First-principles data

- trigonal NiTb18Pb8I18 in P-3m1, no. 164: r²SCAN+rVV10 (remark: 4f moments left out) magnetization M 0.05 μB per atom
- monoclinic TiHf2O6 in C2/c, no. 15: HSEsol magnetization M 0.00 μB per atom